Simulation summary

RPBE//rev-vdW-DF2 run on the reaction SiH3CH3* → CH3* + SiH3* on Ni-terminated δ-Ni2Si(100) (axes b < a < c) precovered with 7.6 CH3 per nm², 1.05 nm² cell (remark: not checked against measurements; the layer rearranges into a higher form than its reference, and a lower one may exist; the search may have missed a lower arrangement of the layer) finished: reaction energy (each species adsorbed separately) = 2.65 eV
PW6B95-D3(BJ)//ωB97X-D3(BJ) run on gas-phase reaction Hf(CH3O)(MeCp)2(CH3) + cyclo[NHSiH2NHSiH2] → Hf(NHSiH2NHSiH2(cyclo[C(CH3)CHCHCHCH]))(CH3O)(MeCp)(CH3), second reactant: a molecular model of a silazane ring of two Si; surface modeled: silicon nitride (remark: not checked against measurements; another of the model's groups binds in the highest saddle, which may lie too low; a structure keeps a stray imaginary mode; part of the path wasn't followed, so the barrier may be higher) finished: activation enthalpy at 298 K (from separated reactants, singlet path) = 77.7 kJ/mol
PBEsol ΔSCF on r²SCAN+rVV10 geometries run on bare Co(0001) surface, surface Co atom (bonded to 9 Co, and to Cl of the adsorbate; 0.1 Å above the adsorbate-free surface's top heavy atom; one of 3 alike) beside the adsorbed product of the step MoO2Cl2 → MoO2Cl* + Cl*, 1.19 nm⁻² coverage (remark: its lab check passed, but had no case like this; the product may have lower forms; about the mean of a spin-split line) finished: core-level Co 2p3/2 binding-energy shift (relative to the substrate's own line) = -0.22 eV
HSE06 band edges on the r²SCAN+rVV10 line-up run on short-circuited Nb(001)/Hf₀.₅Zr₀.₅O₂(001)/Nb(001) capacitor with the film in the ferroelectric Pca2_1 phase, thickness 8 cation planes, chemically ordered alloy, bcc-Nb strained in plane to the ferroelectric, atomically sharp interfaces, monodomain, polarization with respect to the cubic fluorite phase (remark: this method missed its lab check) finished: electron barrier (interface that the polarization points away from) = 1.81 eV, electron barrier (interface that the polarization points toward) = 1.49 eV, hole barrier (interface that the polarization points away from) = 3.95 eV, hole barrier (interface that the polarization points toward) = 4.28 eV
transition-state theory with Eckart tunneling on ωB97M-V//ωB97X-D3(BJ) run on gas-phase Ru(p-cymene)(chd) + CH₃ ⟶ Ru(cyclo[C(CH(CH₃)₂)CHCHC(CH₂)CHCH])(chd) + CH₄, chd: 1,3-cyclohexadiene, cymene: p-cymene (remark: not checked against measurements) finished: log10 of the reaction probability per collision (100 °C, high-pressure limit) = -10.0, log10 of the reaction probability per collision (200 °C, high-pressure limit) = -9.1, log10 of the reaction probability per collision (300 °C, high-pressure limit) = -8.4, log10 of the reaction probability per collision (400 °C, high-pressure limit) = -7.8
GGA-PBEsol run on hydroxylated h-La₂O₃(0001) slab carrying 10.0 OH groups per nm², band of the O-H stretch of hydrogen-bonded OH bonded to two La (one mode per cell) at the reacting site before the step O-H* + MoO2Cl2 → O-MoO2Cl* + HCl, computational cell 1.2 nm² in area (remark: not checked against measurements; one of several forms of this termination) finished: infrared intensity (per cell, field normal to the surface) = 8.4 km/mol
RPBE//rev-vdW-DF2 run on HCl adsorbed on Ru/Si-terminated CsCl-type RuSi(110) precovered with 3.1 Cl per nm², 0.97 nm² cell (remark: the same calculation in rev-vdW-DF2 missed its lab check on clean surfaces; an adsorbed state may be short-lived) finished: adsorption energy (negative if bound) = 0.28 eV, change in adsorption energy from the clean surface (positive if weaker) = 0.10 eV
collision theory for hard spheres 5 Å across run on Sn(N(CH₃)₂)4 + HI → Sn(N(CH₃)₂)3I + HN(CH₃)₂ (gas phase) (remark: not checked against measurements; no saddle was found, and the real rate may be far lower; one step's saddle wasn't found in DFT) finished: log10 of an upper bound on the rate constant in cm³ molecule⁻¹ s⁻¹ (100 °C, high-pressure limit) = -9.6, log10 of an upper bound on the rate constant in cm³ molecule⁻¹ s⁻¹ (200 °C, high-pressure limit) = -9.6, log10 of an upper bound on the rate constant in cm³ molecule⁻¹ s⁻¹ (300 °C, high-pressure limit) = -9.5, log10 of an upper bound on the rate constant in cm³ molecule⁻¹ s⁻¹ (400 °C, high-pressure limit) = -9.5
HISS run on tetragonal SrTiO3 (space group I4/mcm), Ni on Ti's site, net spin 1 μB at charge -1 and 2 μB at charge -2 (remark: one charge is never the lowest (negative U); a lower electronic state was found; depends on the cell's size; may include a distortion of the host itself; such values missed their lab check) finished: emission width at 0 K (electron capture at charge -1) = 0.62 eV
r²SCAN on r²SCAN+rVV10 geometries run on clean AlN(101̄0) slab, O atom (bonded to C, and to Al of the surface; O-C 1.30 Å, O-surface Al 1.90 Å) of intact adsorbed CoCp(CO)2, 1.08 nm⁻² coverage finished: Bader charge of O (ground state) = -1.33 e, Bader charge of O (with the core hole, counting its charge) = -0.79 e, adsorbate's gain of Bader electrons with the core hole (which overstates the charge transfer) = 0.30
DD-r²SCAN run on α-aluminium oxide (space group R3̄c, rhombohedral), sodium incorporated on the aluminum sublattice (NaAl), μ_tot(q = -1) = 1 μB, μ_tot(q = -2) = 0 μB (remark: such barriers missed their lab check, and real ones can be far lower) finished: Marcus capture barrier (hole capture at charge -2) = 0.14 eV
rev-vdW-DF2//r²SCAN+rVV10 run on Si(100)-2×1 fully terminated by H–Si–Si–H dimers, reaction Si-H* + LaCp3 → Si-La(C5H5)2* + CpH (ligand exchange on a hydrogen-ended surface), simulation box cross-sectional area: 1.18 nm2 (remark: not checked against measurements) finished: adsorption energy before reaction (negative if bound) = -0.77 eV, reaction energy (from the separated reactants to the separated products) = 0.94 eV, reaction energy (from the separated reactants to the separated products, at the best site found) = 0.67 eV, reaction energy (from the separated reactants to the adsorbed products, before desorption) = 0.20 eV, desorption energy of the gaseous product = 0.73 eV
r²SCAN-D4/SMD//B3LYP-D4 run on the aqueous oxidation of the Ge-Si bond of Ge(OH)3-SiH3 (a cluster model of SiGe) by peracetic acid with HF, 3 further explicit waters, etchant at 1 mol/L, its parts already together, multistep oxidation (remark: this method missed its lab check; ωB97M-V's barriers for Ge and SiGe are far above those from measured etch rates) finished: Gibbs energy barrier at 25 °C (largest rise from the reactants or any minimum reached first, even off the path) = 57.2 kJ/mol, log10 of the Eyring rate per bond in s⁻¹ (25 °C, 1 mol/L of preassociated etchant) = 2.8
r²SCAN+rVV10 on rev-vdW-DF2 geometries run on unmodified NiAl (110) surface, ordered monolayer of the phosphonic acid C4H11O3P (R-PO(OH)2 → RPO3* + H2, R = butyl) (remark: this kind of calculation missed its lab check; at one density or more, the molecules pull a cation off the surface, and may etch it) finished: packing density with the lowest energy per molecule (out of 3.46 and 4.33) = 3.46 molecules/nm²
LAK on r²SCAN geometries run on amorphous mixed oxide of indium, gallium and zinc in the atomic proportions 1:4:1, O atom (bonded to 1 In and 3 Ga at 1.86 to 2.51 Å), defect-free, melt-quenched sample 3 (remark: such values missed their lab check; a learned potential made the glass; the sign means little, as η is near 1) finished: quadrupole coupling C_Q of ¹⁷O = 2.53 MHz
r²SCAN+rVV10//rev-vdW-DF2 run on the reaction 2 Ru(Me-amd)2(CO)2(g) + 3 SiH3N(CH3)2(g) → Ru2Si3(s) + 4 CH3NCCH2(g) + 3 CH3NCH2(g) + 4 HCN(g) + 4 CO(g) + 12 H2(g), Me-amd: N,N'-dimethylacetamidinate (remark: this method missed its lab check, putting depositions too far uphill) finished: electronic reaction energy = 20.78 eV, reaction free energy with each gas at 1 bar (200 °C) = 3.37 eV, reaction free energy with each gas at 1 bar (300 °C) = 0.34 eV, reaction free energy with each gas at 1 bar (400 °C) = -2.70 eV